DFT results

PBEsol ΔSCF on r²SCAN geometries predicts that the Sr–Ti complex (Sr_Hf–Ti_Hf) in ZrHfO₄ (Pc) (polar orthorhombic phase, Hf and Zr in alternate (001) planes, charge -2, atom: Ti with 7 O at 1.79 to 2.57 Å, part of the defect) (remark: such values missed their lab check, which had only other elements) has a Ti 2p core-level shift with respect to Ti_Hf in the 0 charge state of -0.51 eV.